First-principles data

c-boron nitride, Cu substitutional on B, spin-polarized, total moment 3 μB at charge state +1 and 2 μB at charge state 0
functional: DD-r2SCAN + one-dimensional multiphonon theory with HSE06 coupling
remark: such values missed their lab check badly, and real capture can be far faster
direct nonradiative multiphonon hole capture cross section at T = 300 K, initial charge state 0: 1.1e-16 cm²

clean W(110), C atom (bonded to 3 C and Ru) of intact adsorbed Ru(EtCp)2, coverage 0.88 per nm²
functional: r2SCAN ΔSCF on r2SCAN+rVV10 geometries
remark: not checked against measurements; partly dissociated, with a bond stretched by over 18%
core-level C 1s binding-energy shift (relative to C bonded to 3 C and Ru in gaseous Ru(EtCp)2, after adding the adsorbate-free surface's work function): -0.33 eV
initial-state part of the C 1s shift (relative to C bonded to 3 C and Ru in gaseous Ru(EtCp)2, after adding the adsorbate-free surface's work function): 1.77 eV
final-state (screening) part of the C 1s shift (relative to C bonded to 3 C and Ru in gaseous Ru(EtCp)2, after adding the adsorbate-free surface's work function): -2.10 eV

gaseous InMePh, name: methyl(phenyl)indium
functional: G0W0@ωB97X-D3(BJ)//ωB97X-D3(BJ)
remark: not checked against measurements
ionization energy of occupied level 1, counted from the highest, degenerate levels grouped: 7.1 eV
ionization energy of occupied level 2, counted from the highest, degenerate levels grouped: 8.9 eV
ionization energy of occupied level 3, counted from the highest, degenerate levels grouped: 9.1 eV
ionization energy of occupied level 4, counted from the highest, degenerate levels grouped: 9.5 eV
ionization energy of occupied level 5, counted from the highest, degenerate levels grouped: 11.8 eV
ionization energy of occupied level 6, counted from the highest, degenerate levels grouped: 12.0 eV

amorphous HfSiO4, reaction Si-O + NH3 → Si-NH2 + H-O of one molecule with one Si-O bond, at one 1.59 Å bond picked for a low product, with the attacked Si bonded to 4 O, and the leaving O to 1 Si and 1 Hf at an angle of 103° to the bond, in the product
functional: r2SCAN+rVV10
remark: a learned potential made the glass; other bonds change too
Bader charge on the attacked Si atom: 3.21 e
net Bader charge on the departing O: -1.30 e
net atomic charge of the molecule's N from Bader analysis: -1.63 e
net Bader charge on the transferring H: 0.63 e

α-Al2O3, nearest-neighbor N_{O}–Si_{Al} pair, charge -1, spin 1/2, about C1 symmetry, nucleus: Si with 1 N at 1.68 Å and 2 O at 1.76 to 1.77 Å, part of the defect and with the most spin
functional: DFT-HSE06
remark: this charge is never the stable one; the isotropic part lacks core polarization
A_iso(²⁹Si): -2071 MHz
silicon-29 dipolar hyperfine coupling constant (A∥ − A_iso)/2: -58.2 MHz

amorphous multicomponent oxide with In, Ga and Zn cations in a mole ratio of 1:1:2, O atom (bonded to 1 In, 1 Ga and 1 Zn; to 1 In, 2 Ga and 1 Zn without the defect; 3.09 Å from the defect) at an O vacancy (charge +2; the missing O was bonded to 1 In and 2 Ga; nearest metals Ga at 1.8 Å, In at 2.4 Å, Ga at 2.7 Å, Ga at 3.2 Å and In at 3.6 Å)
functional: DFT-r2SCAN
remark: not checked against measurements; a learned potential made the glass; without the cell's charged background, about 0.2 eV higher per unit of positive charge; with the core hole its sign may differ
initial-state ΔBE(O 1s) vs. the O mean in the defect-free film: -0.40 eV
ΔE_B(O 1s, initial state) with respect to the same site in the defect-free cell: -0.54 eV

AlN(0001), with three F for every four top Al atoms, after adsorbing 4.0 HF per nm², 1.00 nm² cell
functional: r2SCAN+rVV10
remark: a rebuilt layer, which a real surface needn't reach; from a provisional projection; the polar slab has an unscreened field
mean ICOHP in the starting surface of the aluminum–nitrogen back bonds that remain intact, surface Al subsequently bonded to 1 added F: -5.54 eV
mean ICOHP of the intact Al–N back bonds after modification, for surface Al bonded to 1 added F: -5.85 eV

surface reaction CH3N(CH2)CH3* → CH3N(CH2)CH2* + H* over θ-CuAl2(101) (Al/Cu termination)
functional: harmonic transition-state theory on optB88-vdW//rev-vdW-DF2
remark: the same calculation in rev-vdW-DF2 missed its lab check on barriers
log10 of the forward rate constant in s⁻¹ at 200 °C: 3.1
log10 of the forward rate constant in s⁻¹ at 300 °C: 5.0
log10 of the forward rate constant in s⁻¹ at 400 °C: 6.4
base-10 logarithm of the per-site reverse rate constant in s⁻¹ at 300 °C and unit coverages: 8.3

P21/c ZrO2 co-doped with 3.12% Sc on the cation sublattice and 1.56% H on the anion sublattice, stress-free, one quasi-random Zr31ScO63H cell
functional: DFT-PBEsol
remark: not checked against measurements
one third of the trace of the optical dielectric tensor: 5.30

quartz (SiO2) (P3221), nearest-neighbor B_{Si}–Na_{i} pair, charge +1, spin 1/2, about C1 symmetry, nucleus: B with 3 O at 1.35 to 1.39 Å, part of the defect, 2.57 Å from the atom with the most spin
functional: r2SCAN on HSE06 geometries
remark: not fully relaxed; in a test radical the isotropic part was over 25% off the all-electron value
isotropic component of the boron-11 hyperfine interaction: -0.56 MHz
¹¹B anisotropic hyperfine constant b (A∥ = a + 2b): 1.07 MHz

non-polar orthorhombic (Pbcn) HfO2 with Sc on 3.12% of the cation sites and H on 1.56% of the anion sites, stress-free, one quasi-random Hf31ScO63H cell
functional: DFT-r2SCAN
remark: not checked against measurements
short lattice constant of the pseudocubic cell: 4.905 Å
length of the middle pseudocubic axis: 5.221 Å
largest pseudocubic lattice parameter: 5.735 Å

protolytic elimination of HBr from BBr2I + HI to form BBrI2 in the gas phase
functional: ωB97X-D3(BJ)
length of the new boron–iodine bond in the first reaction product: 2.10 Å
Mayer bond order (MBO) of the newly formed B–I bond in the first product: 1.35
Hirshfeld atomic charge of boron in product 1: 0.04 e
r(H–Br) for the bond formed in the second product: 1.42 Å
Mayer bond order of the new H-Br bond in the second product: 0.99

bromine-modified monoclinic ZrO2(-111) (formerly bare, O substituted by 2 Br, 5.3 per nm²), recoil ejection of ZrBr2 from the surface, kick along the outward normal to the group ZrBr2 as a whole, which has 2 Zr-O and 2 Zr-Br bonds to the surface and whose Zr lies 1.93 Å below the highest atom, 1.33 nm² cell at 0 K, one trajectory after a recoil of 12.04 eV, the departing fragment being the kicked atoms with any ligands that hung on them, less any that have broken away
functional: r2SCAN molecular dynamics
remark: may be off, as the trajectory didn't conserve energy well
fragment magnetic moment from atomic-sphere integration, t = 167.42 fs: 0.00 μB
fragment magnetic moment from atomic-sphere integration, t = 202.58 fs: 0.00 μB
fragment magnetic moment from atomic-sphere integration, t = 245.78 fs: 0.00 μB
fragment magnetic moment from atomic-sphere integration, t = 292.1 fs: 0.00 μB

aluminum arsenide (AlAs) (F-43m), Cu_Al at the Al core of the 30° Shockley partial dislocation, Burgers vector 1/6⟨112⟩, line along ⟨110⟩, glide plane (111), core structure: glide set, with its core atoms paired along the line, one defect per 16.1 Å of line
functional: HSE06 on r2SCAN geometries
remark: the same calculation in r2SCAN missed its lab check in Si
dislocation binding energy for a Fermi level 0.86 eV above the valence band maximum, positive if attractive: 1.87 eV
dislocation binding energy for a Fermi level 1.83 eV above the valence band maximum, positive if attractive: 0.00 eV

m-HfO2, nearest-neighbor Si_{Hf}–Cu_{i} pair, charge 0, spin 1/2, about C1 symmetry, nucleus: O with 1 Cu at 2.02 Å and 3 Hf at 2.13 to 2.22 Å, 2.02 Å from the atom with the most spin
functional: DFT-HSE06
isotropic ¹⁷O hyperfine constant A_iso: -38.4 MHz
electron–nuclear dipolar coupling constant T for ¹⁷O (A∥ = A_iso + 2T): -8.79 MHz
C_Q(¹⁷O): -1.29 MHz
nuclear quadrupole coupling asymmetry η: 0.66
site spin magnetisation (Voronoi-cell integration): 0.054 electrons
s-orbital spin population in the atom's PAW sphere: 0.004 electrons

a-GeSe2, one CH4 molecule, at one cell's bottleneck, centred 2.25 Å from the nearest atom of the undisturbed glass, closest contact H to Se 2.77 Å
functional: r2SCAN on r2SCAN+rVV10 geometries
remark: not checked against measurements; a learned potential made the glass
energy barrier for permeation from the gas phase to the highest saddle point on the most favourable path through the glass: 0.97 eV
migration barrier from the lowest-energy site to the highest saddle point on the most favorable path through the glass: 1.03 eV

an extra Fe atom in organosilicate glass (SiCOH) with two methyl groups to three Si, charge +1, mean over cells
functional: PBEsol on r2SCAN geometries
remark: not checked against measurements; the glass is a bond-switching model; an electronic state is unsure
barrier to diffuse 10 Å from its lowest-energy site: 0.65 eV

Cu substituting for Ru at the Σ7 (321)[-111] symmetric tilt grain boundary in CsCl-type RuAl, 3.0 solute atoms per nm²
functional: LAK + Landauer transport
remark: the same calculation in r2SCAN missed its lab check on pure metals' clean boundaries; may not be converged
ΔRA relative to the clean boundary: -0.13 fΩ m²
specific resistance: 1.05 fΩ m²
mean electron reflection probability: 58.8 %
area-normalized Landauer conductance: 0.5609 ×10¹⁵ S/m²

amorphous Ga2O3, O atom (of a hydroxyl; neighbours Ga at 2.05 Å (which has 6 O), Ga at 2.12 Å (5 O), Ga at 2.19 Å (5 O); H at 0.979 Å; 0.98 Å from the defect) at interstitial H (charge +1; as a hydroxyl; nearest metals Ga at 2.5 Å, Ga at 2.5 Å, Ga at 2.6 Å, Ga at 2.8 Å and Ga at 2.8 Å), 1 eV broadening, energy scale calibrated to ZnO's measured peak
functional: LAK with a full core hole on r2SCAN geometries
remark: such values missed their lab check; a learned potential made the glass
oxygen K-edge photoabsorption onset (defined by σ reaching 0.25 Mb): 534.33 eV
centroid energy of the O K-edge absorption spectrum between 528 and 548 eV: 539.48 eV
energy position E_max of the only O K-edge XAS maximum: 536.7 eV

the reaction IrCp(CO)2* → IrCp(CO)* + CO* on Ir(111) precovered with 7.4 O per nm², 1.61 nm² cell
functional: harmonic transition-state theory on rev-vdW-DF2
remark: this method missed its lab check on clean surfaces' barriers; may be too fast, as any rise to the separated fragments isn't counted
log10 of the forward rate constant in s⁻¹ at 200 °C: 11.5
log10 of the forward rate constant in s⁻¹ at 300 °C: 11.6
log10 of the forward rate constant in s⁻¹ at 400 °C: 11.7
log10 of the reactive sticking coefficient at 300 °C, neglecting site blocking by the layer: 0.0

ordered Hf0.5Zr0.5O2 (Pc), Sb_{Hf} center, net spin 0 μB at charge -3 and 1 μB at charge -4, in a metastable form at charge -4
functional: DD-r2SCAN
remark: one charge is never the lowest (negative U); the same atoms are lower as another defect; the host also self-traps holes; such values missed their lab check
vertical emission energy for radiative capture of a hole by the defect in charge state -4: 4.31 eV

Si(100)-(2×1), with one H on each dimer atom, then modified (added HF: 5.1 per nm²), recoil ejection of H from the surface, kick along the outward normal to the H atom, which has 1 H-Si bond to the surface and is outermost, 1.18 nm² cell at 0 K
functional: DFT-r2SCAN
H–Si bond length to the surface before the recoil: 1.48 Å
net atomic charge from Bader analysis of the H atom about to be kicked: -0.60 e

amorphous multicomponent oxide with In, Ga and Zn cations in a mole ratio of 10:1:1, O atom (of a hydroxyl; neighbours In at 2.23 Å (which has 6 O), In at 2.26 Å (6 O), In at 2.48 Å (6 O); H at 0.977 Å; 0.98 Å from the defect) at interstitial H (charge -1; as a hydroxyl; nearest metals In at 2.4 Å, In at 2.7 Å, In at 2.8 Å, Ga at 2.9 Å and In at 3.4 Å)
functional: HSE06 ΔSCF on r2SCAN geometries
remark: a learned potential made the glass; the structure isn't a minimum in HSE06; it may ionize in a larger cell; metals trap two of the electrons, and in HSE06 such forms are almost never as stable as charge +1; includes a lasting rearrangement of the glass; without the cell's charged background, about 0.2 eV higher per unit of positive charge
O 1s core-level binding energy shift relative to the O average in the defect-free film: 1.55 eV

NbN (P-6m2), Sb on N's site
functional: optB86b-vdW on r2SCAN geometries
remark: not checked against measurements
E_sol(Sb) vs. bulk Sb and N2: 10.08 eV